We ran DD-PBE0 on HSE06 geometries on the germanium–silicon complex (Ge_La–Si_La) in hexagonal La2O3 (charge -1, spin 1/2, about C1 symmetry, nucleus: La with 7 O at 2.39 to 2.88 Å, 3.48 Å from the atom with the most spin) (remark: this charge is never the stable one; the isotropic part lacks core polarization) and found that its isotropic hyperfine constant a_iso of ¹³⁹La is 62.7 MHz and its axial component T of the ¹³⁹La A-tensor (A∥ = a_iso + 2T) is 12.8 MHz.
When C2H6 adsorbed on amorphous Al2O3 with 7.2 F per nm² (coverage 0.90 per nm², intact) is calculated with r²SCAN+rVV10 (remark: one small patch, and a learned potential made the glass; the surface is metastable, as it has a lower form), the net atoms-in-molecules (Bader) charge on the adsorbate is 0.02 e and the adsorption-induced vacuum level shift is -0.38 eV.
When a Zn atom (bonded to 5 O; 2.32 Å from the defect) at interstitial H (charge +1; as a hydroxyl; nearest metals Zn at 2.3 Å, Zn at 2.4 Å, Ga at 2.4 Å, Ga at 2.5 Å and In at 3.0 Å) in amorphous multicomponent oxide with In, Ga and Zn cations in a mole ratio of 2:3:1 is calculated with r2SCAN (remark: not checked against measurements; a learned potential made the glass; without the cell's charged background, about 0.2 eV higher per unit of positive charge; with the core hole its sign may differ), the initial-state zinc 1s core-electron binding energy minus its mean value in the film without defects is 0.17 eV and the change in the atom's initial-state Zn 1s binding energy on introducing the defect is 0.16 eV.
We ran HSE06 on a Ge vacancy near the interface of GeO2 on Ge(001) (2.1 Å into the Ge from interface 1, at a site bonded to 4 Ge) (remark: one site in one model; the defect moves or rebonds away from this site; this method missed its lab check) and found that its isotropic HFCC (73Ge) of the atom with the largest spin population, charge state -1 is -217.6 MHz.
We ran HSE06 on r²SCAN geometries on a Zn atom (neighbours O at 1.93, 1.97 and 2.04 Å; nearest metal Zn at 2.75 Å; 2.04 Å from the defect) at an O vacancy holding one H (charge 0; as H on metal; the missing O was bonded to 4 Zn; nearest metals Zn at 2.0 Å, Zn at 2.0 Å, Zn at 2.1 Å, Zn at 2.3 Å and Zn at 3.5 Å) in amorphous Ga-Zn-O with Ga:Zn = 1:5 (remark: not checked against measurements; a learned potential made the glass; it may ionize in a larger cell; the isotropic part lacks core polarization; this form is never the stable one in HSE06) and found that its isotropic value of the ⁶⁷Zn hyperfine A tensor is 312 MHz, its smallest-magnitude principal value of the ⁶⁷Zn hyperfine tensor is 299 MHz, its zinc-67 principal hyperfine parameter A of intermediate magnitude is 303 MHz and its principal ⁶⁷Zn hyperfine coupling constant of largest magnitude is 333 MHz.
When SiHI3 on (131)-oriented C54 TiSi2 with a mixed Si/Ti terminating layer (crystal axes chosen so that a < b < c) is calculated with RPBE//rev-vdW-DF2 (remark: the same calculation in rev-vdW-DF2 missed its lab check on binding energies; some starts fell apart, so it may be short-lived), the ΔG of adsorption at 200 °C and a pressure of 10 Pa, harmonic adsorbate model is 0.04 eV, the ΔG of adsorption at 300 °C and a pressure of 10 Pa, harmonic adsorbate model is 0.30 eV and the ΔG of adsorption at 400 °C and a pressure of 10 Pa, harmonic adsorbate model is 0.56 eV.
When an AbbA BccB bilayer of GaSe-type Ga2SSe with an S/S interface, atomic planes Se-Ga-Ga-S-S-Ga-Ga-Se from the bottom (atomic planes listed from the bottom, A/B/C for anions and a/b/c for cations) is calculated with LDA (remark: not checked against measurements), the theoretical band gap is 1.76 eV.
When ZnSe (F-43m) with 6.25% of the Se atoms replaced by As (1.4×10²¹ cm⁻³) (periodic dopants in charge state q = 0, undoped lattice parameters from r2SCAN, w/o SOC) is calculated with LAK on r²SCAN geometries (remark: not checked against measurements; the mass is rough, as the band is strongly mixed), the doped-to-undoped band velocity ratio at the Fermi surface, corrected for supercell band folding is 1.01.
When the band of the antisymmetric Si-O stretch of O bonded to two Si (mixed with the Si-O stretch of OH bonded to Si; bend of OH bonded to Si; the lower in wavenumber of 2 such; 2 modes per cell) at the reacting site after the step O-H* + O-Si(nPr)Cl2* → (O)2Si(nPr)Cl* + HCl (earlier: Si(nPr)Cl3 binds at O-H and loses Cl as HCl) on amorphous SiO2 slab bearing 4.1 OH per square nanometer of surface (supercell cross-section 1.5 nm²) is calculated with PBEsol (remark: not checked against measurements; one small patch, and a learned potential made the glass; the product may have lower forms; rough, from few k-points), the absolute IR intensity A per cell (E ∥ surface, both directions summed) is 440 km/mol.
We ran PBEsol on the band of the skeletal bend at CH bonded to two C and Ru (mixed with the bend of CH bonded to two C and Ru; skeletal bend at Ru bonded to two C and 9 Ru; the higher in wavenumber of 2 such; one mode per cell) at the reacting site before the step C5H5* + H* → CpH (earlier: CpH dissociates at a bond to H) on pristine Ru(0001) slab (supercell cross-section 1.0 nm²) (remark: not checked against measurements) and found that its out-of-plane IR intensity per cell is 1.1 km/mol.
When SiHCl(ads) → SiH(ads) + Cl(ads) on CoSi2(110) with mixed Co/Si termination is calculated with RPBE//rev-vdW-DF2, the E_TS − E_IS, with the adsorbed reactant as initial state is 0.32 eV.
When the gas-phase dissociative ionization e⁻ + BCl2(dmp) → BCl2 + dmp⁺ (rearranged) + 2 e⁻ (dmp: 3-dimethylaminopropyl) is calculated with CCSD(T)//ωB97X-D3(BJ) (remark: not checked against measurements), the thermochemical reaction threshold ΔE(0 K) is 10.41 eV.